Compound; Space group; System; Method; Remark; Result
ordered Hf0.5Zr0.5O2; Pc, #7; Pt on the Hf site (Pt_Hf), μ_tot(q = 0) = 0 μB, μ_tot(q = -1) = 1 μB; DD-r2SCAN; such values missed their lab check; free-to-bound emission linewidth at 0 K (electron capture in charge state 0) 0.61 eV
ZrO2:(Al,F) in the polar Pca2₁ phase, 12.5% cation-site Al and 6.25% anion-site F; -; stress-free, one Zr28Al4O60F4 SQS, monodomain, 1 = long axis, 3 = polarization direction with fluorite as the nonpolar reference; PBEsol; "not checked against measurements; the polar phase is strongly distorted; a more distorted form of the stress-free polar phase is lower"; "stress-form piezoelectric constant (e33) -2.68 C/m2; stress-form piezoelectric constant (e31) -3.03 C/m2; stress-form piezoelectric constant (e32) -2.30 C/m2; stress-form piezoelectric constant (e15) -0.40 C/m2; stress-form piezoelectric constant (e24) 0.53 C/m2"
HfAl2O5 in the amorphous state; -; reaction Al-O + H2O → Al-OH + H-O of one molecule with one Al-O bond, at a representative 1.75 Å Al–O bond, with the attacked Al coordinated by 4 O, and the leaving O by 1 Al and 2 Hf at 96° and 126° to that bond; rev-vdW-DF2 on r2SCAN+rVV10 geometries; "barely checked against measurements; a learned potential made the glass; other bonds change too; probably about 0.2 eV too low, to judge by coupled cluster on molecules; the search is unsure in glasses with a metal; the attacked bond doesn't fully break; includes a lasting rearrangement of the glass"; relative TS energy ΔETS (w.r.t. the gas-phase reactant and guest-free glass) 1.41 eV
gaseous SiF(SMe); -; name: fluoro(methanethiolato)silicon; ωB97M-V//ωB97X-D3(BJ); not checked against measurements; electron affinity (adiabatic) 0.44 eV
WO2Cl2(ads) on Si-terminated WSi2(112), tetragonal phase; -; -; RPBE//rev-vdW-DF2; the same calculation in rev-vdW-DF2 missed its lab check on binding energies; "G_ads (harmonic), 10 Pa, 200 °C -0.02 eV; G_ads (harmonic), 10 Pa, 300 °C 0.27 eV; G_ads (harmonic), 10 Pa, 400 °C 0.55 eV"
Cu; Fm-3m, #225; suspended (110)-oriented film, 0.25 nm in thickness,, 2 monolayers; PBEsol on rescaled r2SCAN geometries; not checked against measurements; "E − E_bulk per atom at 0 K 0.984 eV/atom; energy relative to bulk, normalised to the nominal surface area (T = 0 K) 1.76 J/m²"
reaction of ZrF3–OZr(OH)3 (model compound for ZrO2) with HF and the H3O⁺ ion that cleaves the Zr–O linkage in water; -; 3 further explicit waters, etchant at 1 mol/L, its parts already together, a second alternative to the lowest path found, a path on which the metal first binds the new group; ωB97M-V/C-PCM//B3LYP-D4; "this method missed its lab check; the metal has fewer neighbors than in many solids, so may react far more easily than its film; the metal may hold too few waters; ωB97M-V's barriers on metals are below measured ones; forms with a further bridge, which can be much lower, were left out"; maximum Gibbs energy rise from the reactants or any minimum to a later transition state at 25 °C 69.4 kJ mol⁻¹
gas-phase silylation reaction GeCl4 + SiHCl3 → GeCl3SiCl3 + HCl; -; -; transition-state theory with Eckart tunneling on PBE0-D3(BJ)//ωB97X-D3(BJ); not checked against measurements; "decadic logarithm of the reaction rate constant in cm³ per molecule per second at 100 °C in the high-pressure limit -47.6; decadic logarithm of the reaction rate constant in cm³ per molecule per second at 200 °C in the high-pressure limit -40.7; decadic logarithm of the reaction rate constant in cm³ per molecule per second at 300 °C in the high-pressure limit -36.1; decadic logarithm of the reaction rate constant in cm³ per molecule per second at 400 °C in the high-pressure limit -32.8"
rutile TiO2 with 2 Al for Ti and 1 O vacancy in 8 formula units; -; lowest arrangement found, (101) film at -2% biaxial strain, space group P1, the ideal rutile cell's axes; r2SCAN+rVV10; not checked against measurements; "length of lattice vector a 4.489 Å; lattice constant b 4.444 Å; c-axis length 2.969 Å; volume per f.u. 29.57 Å^3; maximum deviation from 90° of the angles between lattice vectors 2.2 °"
amorphous In-Zn-O with In:Zn = 1:3; -; Zn atom (bonded to 4 O at 1.90 to 2.04 Å), quenched structure 1, no defects; r²SCAN; "such values missed their lab check; a learned potential made the glass"; "electric quadrupole interaction constant C_Q(⁶⁷Zn) -24.8 MHz; asymmetry parameter of the nuclear quadrupole interaction 0.61"
reaction ring-C6* → chain-C6* on Si-terminated IrSi(011) (axes b < a < c); -; chain-C6: a chain of bare carbon atoms, ring-C6: a ring of bare carbon atoms; optB88-vdW//rev-vdW-DF2; the same calculation in rev-vdW-DF2 missed its lab check; Ea from the adsorbed reactant 0.82 eV
hydroxylated monoclinic HfO2(-111) surface (2.3 terminal OH/nm², 2.3 bridging OH/nm²); -; "C atom (in C6H6N; bonded to H and 2 C; one of 5 alike) of the adsorbed product of the step OH* + aniline → NHPh* + H2O, adsorption density 0.76 nm⁻²"; r2SCAN+rVV10; the product may have lower forms; "bonded C–H distance 1.09 Å; shortest C–C bond length 1.39 Å; upper end of the C–C bond-length range 1.41 Å; z − z(top heavy atom of the adsorbate-free surface) 1.7 Å"
the reaction C2H5* + O* → C2H4* + OH* on Ir(111); -; -; harmonic transition-state theory on optB88-vdW//rev-vdW-DF2; the same calculation in rev-vdW-DF2 missed its lab check on barriers; "lg(kf/s⁻¹) at 200 °C, site-normalised, unit coverages -0.1; lg(kf/s⁻¹) at 300 °C, site-normalised, unit coverages 2.0; lg(kf/s⁻¹) at 400 °C, site-normalised, unit coverages 3.5; log10 of the site-normalized backward rate constant in s⁻¹ at unit coverages, 300 °C 2.5"
Si-doped InGaZnO4 (R3m, 25% of Ga sites substituted, 3.1×10²¹ cm⁻³); -; non-SOC calculation, crystal with distinct Ga and Zn layers, ordered array of charge-neutral dopants, undoped lattice constants from r2SCAN; LAK on r2SCAN geometries; not checked against measurements; scattering potential of the dopant for conduction electrons (product of cell volume and r.m.s. matrix element, wave vector change 1.12 Å⁻¹, 2.69 eV from the band edge) 43 eV Å³
Si3Ge (P-4m2) containing 1.5×10²¹ In atoms/cm³ in place of 12.5% of the Ge atoms; -; ordered alloy, periodic dopants in charge state q = 0, undoped lattice parameters from r2SCAN, w/o SOC; r²SCAN; not checked against measurements; "dopant-induced VB edge shift (host-core reference) 0.288 eV; Bloch character retained by the valence band edge 85 %; In-projected weight of the valence-band edge 10 %; conduction-band shift ΔEc relative to the undoped crystal, aligned at the host cores 0.110 eV; band-unfolding weight of the CBM state 96 %; proportion of the CBM wavefunction residing on In 5.9 %"
wurtzite Al0.67Sc0.33N with La on 8.33% of the cation sites; -; (0001) film at +1% biaxial strain, one quasi-random Al28Sc16La4N48 cell; r2SCAN+rVV10; -; "mean atomic charge of Al from Bader analysis 2.48 e; mean atomic charge of Sc from Bader analysis 1.88 e; mean atomic charge of La from Bader analysis 1.80 e; mean atomic charge of N from Bader analysis -2.22 e"
reaction TaF(OH)(g) + e⁻ → Ta(OH)⁺(g) + F⁻(g) + e⁻; -; -; CCSD(T)//ωB97X-D3(BJ); "not checked against measurements; a ground state's spin is unsure"; 0 K thermochemical threshold energy 10.21 eV
dangling bond on an N atom bonded to two Si, near the Si2N2O–Si(001) interface; -; 0.9 Å into the amorphous Si2N2O from interface 1, total charge +1, reaction: N-H + H in a bond of the channel → bare N + H2; r²SCAN; "one path at one site in one model; an end point may not be fully relaxed; not checked against measurements"; ΔE = E_final − E_initial 0.55 eV
substitutional S on Ti sites at the (131) twin boundary in C54 TiSi2; -; 2.74 nm⁻² solute, setting a < b < c; LAK + Landauer transport; "the same calculation in r2SCAN missed its lab check on pure metals' clean boundaries; the solute changed the boundary's structure; may not be converged"; "solute contribution to the specific grain boundary resistance 0.16 fΩ m²; area-normalized resistance 2.07 fΩ m²; mean electron reflectance 56.6 %; ballistic Landauer conductance per unit area 0.2729 ×10¹⁵ S/m²"
C on Si's site near the interface of nitrided SiO2 on 4H-SiC(11-20); -; 3.7 Å inside the 4H-SiC as measured from interface 2, site with 4 bonds to C; r²SCAN; "one site in one model; shallow levels aren't counted"; lowest-energy charge state throughout the 4H-SiC gap 0.00 e
gas-phase reaction [InH2F]2 → 2 InH2F; -; -; a collision-limit estimate on PBE0-D3(BJ); not checked against measurements; "log10(k∞,max/s⁻¹) at 200 °C -1.9; log10(k∞,max/s⁻¹) at 300 °C 1.6; log10(k∞,max/s⁻¹) at 400 °C 4.0"
gas-phase dissociative ionization e⁻ + ZnMe(Me-amd) → ZnMe⁺ + Me-amd + 2 e⁻; -; Me-amd: N,N'-dimethylacetamidinato; PBE0-D3(BJ)//ωB97X-D3(BJ); not checked against measurements; 0 K thermochemical threshold energy 10.82 eV
outward diffusion of N at the Al/Ni-terminated NiAl(110) surface; -; 1.4 N atoms/nm², from its most stable site 2.15 to 4.3 Å deep to that up to 2.15 Å deep; BEEF-vdW on rescaled rev-vdW-DF2 geometries; not checked against measurements; effective barrier for the overall process, ZPE not included 0.38 eV
the reaction Co(CO)3(NO)* → Co(CO)2(NO)* + CO* on Si-terminated CoSi2(111) precovered with 16.1 Si per nm²; -; 1.12 nm² cell; harmonic transition-state theory on rev-vdW-DF2; this method missed its lab check on clean surfaces' barriers; "log10(kf/s⁻¹) at 200 °C 1.7; log10(kf/s⁻¹) at 300 °C 3.8; log10(kf/s⁻¹) at 400 °C 5.2; log10 of the site-normalized backward rate constant in s⁻¹ at unit coverages, 300 °C 8.4; log10 of the reactive sticking probability at 300 °C -8.1"
dissociation of adsorbed Sc(C2H5)I2 into adsorbed Sc(C2H4)I2 and H on the Al/Sc-terminated Al3Sc(111) surface; -; -; harmonic transition-state theory on optB88-vdW//rev-vdW-DF2; "the same calculation in rev-vdW-DF2 missed its lab check on barriers; the barrier may be too low, as DFT didn't follow the whole path"; "log10(kf/s⁻¹) at 200 °C 5.8; log10(kf/s⁻¹) at 300 °C 7.1; log10(kf/s⁻¹) at 400 °C 8.0; log10 of the site-normalized backward rate constant in s⁻¹ at unit coverages, 300 °C 7.7"
4H-SiC; P63mc; Sn on C's site, on the 2b site with 4 Si neighbours at a mean 1.88 Å, in the growth that favours it most, with chemical potentials relative to the elements of 0 eV for Sn and -0.59 eV for C; r2SCAN with HSE06 band edges; "not converged with the cell's size; an unsure finite-size correction; not checked against measurements"; E_f(q = +3, EF = E_VBM) 5.95 eV
zinc-blende InP; F-43m; Re on In's site, with the pure elements as reservoirs; r2SCAN+rVV10 with HSE06 band edges; not checked against measurements; "ΔHf (EF = E_VBM + Eg/2) 2.40 eV; stable charge state q at midgap EF 0.00 e"
the aqueous cleavage of the Si-C bond of Si(OSiH3)(OH)2-CH3 (a cluster model of a low-k organosilicate) by water; -; 3 further explicit waters, in pure water, an alternative to the lowest path found, direct path with no adduct; r2SCAN-D4/SMD//B3LYP-D4; this method missed its lab check; maximum Gibbs energy rise from the reactants or any minimum to a later transition state at 25 °C 181.3 kJ mol⁻¹
gaseous Zr(NEtMe)4; -; name: tetrakis(ethylmethylamido)zirconium (TEMAZ); r2SCAN-D4//ωB97X-D3(BJ); not checked against measurements; "VIE 6.57 eV; adiabatic IE 6.38 eV"
aqueous conversion of [Si(C6H4O2)3]²⁻ (octahedral, singlet, ligand bound by 6 phenolic O) to [Si(C6H4O2)2(C6H5O2)(OH)]²⁻ (octahedral, singlet, ligand bound by 5 phenolic O, protonated at phenolic O); -; "balanced by liquid water; ligand, in any protonation state: catecholate"; r2SCAN-D4/SMD//B3LYP-D4 with no outer waters; not checked against measurements; ΔG° at 25 °C 29.7 kJ mol⁻¹
ZrGe2; Cmcm, #63; r2SCAN-relaxed structure, c < a < b; r2SCAN + Boltzmann transport with a constant mean free path; not checked against measurements; "transverse Lorentz-force magnetoresistance Δρ/ρ (mean over three axes, B × MFP = 100 T nm) 3.0 %; transverse Lorentz-force magnetoresistance Δρ/ρ (mean over three axes, B × MFP = 1000 T nm) 74 %; orbital Δρ/ρ (B ∥ I, three-axis average, Bℓ = 100 T nm) 1.7 %; orbital Δρ/ρ (B ∥ I, three-axis average, Bℓ = 1000 T nm) 38 %"
gas-phase ion-pair formation e⁻ + SiMe3(NHMe) → SiMe3⁻ + NHMe⁺ (rearranged) + e⁻; -; -; CCSD(T)//ωB97X-D3(BJ); not checked against measurements; 0 K thermochemical threshold energy 9.42 eV